Crystal	Case	Theory	Remark	Solute segregation energy, referenced to a substitutional site in bulk Al3Sc (negative values favour segregation) [eV]
Mo_Sc at the Σ5 (310)[001] STGB in L1₂ Al3Sc	substituting on the most compressed Sc site, one solute atom per 1.06 nm²	r2SCAN	not checked against measurements	-0.21